Crystal & System & Functional & Remark & Bader charge of the reacting Ru atom at the transition state [e] & Bader charge of the reacting C atom at the transition state [e] & Bader charge of the reacting H atom at the transition state [e] \\
\hline
clean (0001) facet of Ru & reaction Ru(EtCp)(NC4H4) → C11H12NRu* + H* (by C-H scission; Ru(EtCp)(NC4H4) = (ethylcyclopentadienyl)(pyrrolyl)ruthenium) at a full inhibitor layer of aniline (bound by aniline → C6H6N* + ½ H2; 1.9 per nm²), 1.57 nm² supercell & r²SCAN+rVV10 & a spectator ligand has slipped on or left its metal; the inhibitors move aside, over an unknown barrier & 0.09 & -0.25 & -0.15 \\